DFT results

At the r²SCAN level, CaHf4N5 [No. 166] shows a modulus of rigidity (G) of 155 GPa and an E of 381 GPa.
At the r²SCAN level, ZnZrNb2O8 [No. 3] shows a modulus of rigidity (G) of 55 GPa and an E of 149 GPa.
According to r²SCAN, HP-LaPdSn has a modulus of rigidity (G) of 41 GPa and an E of 107 GPa.
According to r²SCAN, SrGaSiH [No. 156] has a modulus of rigidity (G) of 46 GPa and an E of 109 GPa.
At the r²SCAN+rVV10 level, ZrNbAl6 [No. 123] shows a modulus of rigidity (G) of 106 GPa and an E of 248 GPa.
According to r²SCAN, cubic Laves phase ZrIr2 has a modulus of rigidity (G) of 135 GPa and an E of 346 GPa.
According to r²SCAN, NbSe4 [P4/mcc] has a modulus of rigidity (G) of 40 GPa and an E of 97 GPa.
At the r²SCAN+rVV10 level, HfPS [No. 71] shows a modulus of rigidity (G) of 87 GPa and an E of 213 GPa.
At the r²SCAN level, Ti3AlO [No. 63] shows a modulus of rigidity (G) of 88 GPa and an E of 223 GPa.
According to r²SCAN, Mg2Pd8Sb [No. 12] has a modulus of rigidity (G) of 40 GPa and an E of 110 GPa.
At the r²SCAN level, Ca2NdNbO6 [No. 14] shows a modulus of rigidity (G) of 68 GPa and an E of 175 GPa.
According to r²SCAN, VReO4 [No. 12] has a modulus of rigidity (G) of 126 GPa and an E of 325 GPa.
At the r²SCAN level, Sc4GeS2 [No. 63] shows a modulus of rigidity (G) of 52 GPa and an E of 132 GPa.
According to r²SCAN, CaNi6Ge4 [No. 187] has a modulus of rigidity (G) of 57 GPa and an E of 153 GPa.
According to r²SCAN, coldwellite (Pd3Ag2S) has a modulus of rigidity (G) of 23 GPa and an E of 66 GPa.
At the r²SCAN level, La3IrPt [No. 12] shows a modulus of rigidity (G) of 18 GPa and an E of 48 GPa.
According to PBEsol, Sc5Te2 [No. 63] has a modulus of rigidity (G) of 29 GPa and an E of 76 GPa.
At the r²SCAN+rVV10 level, CuNiCoS4 [No. 74] shows a modulus of rigidity (G) of 52 GPa and an E of 137 GPa.
According to r²SCAN+rVV10, Ti2GeC MAX phase has a modulus of rigidity (G) of 118 GPa and an E of 287 GPa.
At the r²SCAN level, ErCu3Ni4O12 [No. 204] shows a modulus of rigidity (G) of 102 GPa and an E of 266 GPa.
According to r²SCAN, AuInO2 [No. 194] has a modulus of rigidity (G) of 36 GPa and an E of 99 GPa.
At the r²SCAN+rVV10 level, Na24Er7InBr48 [No. 2] shows a modulus of rigidity (G) of 11 GPa and an E of 27 GPa.
At the r²SCAN level, orthorhombic SnWO4 shows a modulus of rigidity (G) of 44 GPa and an E of 111 GPa.
At the r²SCAN+rVV10 level, Zr4GaC2 [No. 63] shows a modulus of rigidity (G) of 105 GPa and an E of 259 GPa.